crystal, symmetry, case, functional, remark, result
gaseous GaH3(NHMe2), -, name: (dimethylamine)trihydridogallium, ωB97X-D3(BJ), -, vibrational zero-point energy 3.179 eV
SiH4 adsorbed on Ru/Si-terminated CsCl-type RuSi(110), -, -, RPBE//rev-vdW-DF2, "the same calculation in rev-vdW-DF2 missed its lab check; some starts fell apart, so it may be short-lived", adsorption energy ΔE_ads (exothermic negative) -0.94 eV
gaseous ZrF4(NHMe2), -, name: (dimethylamine)tetrafluorozirconium, ωB97M-V//ωB97X-D3(BJ), -, energy change on geometry relaxation after vertical ionization of the neutral (cation breaks into loosely associated fragments) -2.17 eV
pair of neutral Ar and I atoms in vacuum, -, "ΔE = E_pair − ΣE_atom, lowest electronic state identified", scalar-relativistic ωB97M-V, not checked against measurements, interatomic potential energy U(r) at r = 1.2 Å 87.45 eV; interatomic potential energy U(r) at r = 1.3 Å 60.31 eV; interatomic potential energy U(r) at r = 1.4 Å 41.81 eV; interatomic potential energy U(r) at r = 1.5 Å 29.37 eV; interatomic potential energy U(r) at r = 1.6 Å 20.99 eV; interatomic potential energy U(r) at r = 1.8 Å 10.97 eV
AlHF2* on Rh(111), -, -, rev-vdW-DF2, a bond is so stretched that an adsorbate may be little more than its pieces, nearest surface Rh distance from adsorbate Al 2.48 angstrom; nearest surface Rh distance from adsorbate H 1.61 angstrom; maximum Al–F bond distance in the adsorbate 1.71 angstrom
bare W(110), -, "reaction Mo(CO)6 → Mo(CO)5* + CO* at a full inhibitor layer of butylamine (bound by BuNH2 → C4H10N* + ½ H2; 6.1 per nm²), less one molecule per cell,, 1.48 nm² cell, gas at 10 Pa", transition-state theory on r2SCAN+rVV10, "not checked against measurements; from a constrained structure, not a true saddle; the inhibitors move aside, over an unknown barrier; the top may be a constrained point on the way into the layer; with estimated vibrations", "Arrhenius activation energy for reaction from the adsorbed state (250 °C) 2.67 eV; log10 of the pre-exponential factor for the reaction from the adsorbed state in s⁻¹ at 250 °C 10.4; log10 k_fwd (k_fwd in s⁻¹, adsorbed reactant) at 250 °C -15.4; common logarithm of the rate coefficient for the reverse process (per second) at 250 °C -23.7; log10 of the reactive sticking coefficient at 250 °C -29.0"
low-density a-InGaZnO4 (ρ = 5.24 g/cm³), -, "O atom (bonded to 1 In and 2 Ga; 2.87 Å from the defect) at an O vacancy holding two H (charge +2; as one H on metal and a hydroxyl; the missing O was bonded to 2 Ga and 1 Zn; nearest metals Ga at 1.9 Å, Ga at 1.9 Å, Zn at 2.6 Å, In at 3.6 Å and Ga at 3.8 Å)", LAK on r2SCAN geometries, "such values missed their lab check; a learned potential made the glass; the sign means little, as η is near 1", nuclear quadrupole coupling constant C_Q of ¹⁷O -3.80 MHz
Langmuir–Hinshelwood step cyclo[CCH(O)CHCH2CHCH](a) + O(a) → cyclo[CCH(O)CHCHCHCH](a) + OH(a) over Ir(211), -, -, harmonic transition-state theory on r2SCAN+rVV10//rev-vdW-DF2, the same calculation in rev-vdW-DF2 missed its lab check on barriers, "log10 k_fwd (s⁻¹ per site, unit coverages) at 200 °C -0.7; log10 k_fwd (s⁻¹ per site, unit coverages) at 300 °C 1.8; log10 k_fwd (s⁻¹ per site, unit coverages) at 400 °C 3.5; log10 of the backward rate constant in site⁻¹ s⁻¹ at 300 °C and unit coverages 0.4"
S_i (intralayer) in free-standing monolayer 2H-MoS2, -, -, HSE, the same atoms are lower as another defect; not checked against measurements, binding energy of the free neutral atom to the sheet (positive if bound) -3.78 eV
aqueous [Cu(C4H4NO2)(H2O)], -, "linear, singlet, ligand bound by 1 amide N; ligand, in any protonation state: succinimidate", ωB97M-V/SMD//B3LYP-D4 with 12 explicit outer waters, -, total outer-water charge (IAO) 0.01 e
NaSnS2, R-3m, after r2SCAN structural relaxation, r²SCAN, the lattice has imaginary phonons at 295 K in one or more functionals, "resistivity–mean free path product for transport along a, constant-λ approximation 16.6 ×10⁻¹⁶ Ω m²; (ρ₀λ)_c, constant mean free path 40.3 ×10⁻¹⁶ Ω m²; constant-mean-free-path ρλ (harmonic mean over the three principal axes) 20.6 ×10⁻¹⁶ Ω m²"
gas-phase dissociative ionization e⁻ + GeH2(OMe)2 → GeH2(OMe) + OCH3⁺ (rearranged) + 2 e⁻, -, -, r2SCAN-D4//ωB97X-D3(BJ), not checked against measurements, reaction threshold energy from thermochemistry at 0 K 11.04 eV
diamond-cubic Ge, -, "migration of the sodium interstitial, path: the lowest for long-range travel, charge +1", HSE, the same calculation in r2SCAN missed its lab check, "migration volume (positive if pressure raises the barrier) 4.5 Å³; strain derivative of the migration barrier for biaxial strain in the (001) plane (tensile positive) -27 meV/%; (∂Em/∂ε)_min over orientations, uniaxial stress along [110], tension positive -43 meV/%; (∂Em/∂ε)_max over orientations, uniaxial stress along [110], tension positive 17 meV/%"
amorphous oxide of In and Ga in the atomic ratio 1:1, -, "Ga atom (bonded to 4 O; 3.67 Å from the defect) at interstitial H (charge +1; as a hydroxyl; nearest metals In at 2.7 Å, In at 2.7 Å, Ga at 2.8 Å, In at 2.8 Å and In at 2.9 Å)", LAK on r2SCAN geometries, such values missed their lab check; a learned potential made the glass; includes a lasting rearrangement of the glass, ⁷¹Ga NMR quadrupolar coupling parameter C_Q -12.0 MHz
amorphous In-Ga-Zn oxide (In:Ga:Zn = 1:3:2), -, "Zn atom (bonded to 4 O at 1.92 to 2.18 Å), defect-free, quenched sample 4", r2SCAN with semicore states, such values missed their lab check; a learned potential made the glass, ⁶⁷Zn NMR quadrupolar coupling parameter C_Q 35.5 MHz
gaseous SbH2(SiMe3), -, name: dihydrido(trimethylsilyl)antimony, ωB97M-V//ωB97X-D3(BJ), the ion is at best metastable, Sb 5p character of the excess-electron orbital in the relaxed anion 43 %; H 1s character of the excess-electron orbital in the relaxed anion 38 %; Sb 5s character of the excess-electron orbital in the relaxed anion 5 %; share of the attached electron's orbital in the relaxed anion not accounted for by the isolated atoms' occupied shells 9 %; rms radius of the added electron's orbital at the anion equilibrium geometry 2.3 angstrom